DFT results

Calculations on the transition state of the gas-phase protolysis Cu(iPr-amd) + HN(CH3)2 → Cu(N(CH3)2) + HiPr-amd (singlet path; HiPr-amd: N,N'-diisopropylacetamidine, iPr-amd: N,N'-diisopropylacetamidinate) with ωB97X-D3(BJ) yield an interatomic distance R(H-N) of the incipient bond of 1.26 Å and a forming-bond H-N Mayer BO of 0.51.